Calculated properties

[DFT (LDA)] AgH4MoNO4 (I-4) (remark: doubtful): directionally averaged hole effective mass (harmonic mean) = 5.939 m_0
[r2SCAN+D4] AgB2CuS4 (I-4): directionally averaged hole effective mass (harmonic mean) = 0.830 m_0, frequency of the highest optical mode at Γ in the computed cell = 653.3 cm⁻¹, E_mix (ref. CuBS2 and AgBS2, both I-42d) = 35.64 meV atom⁻¹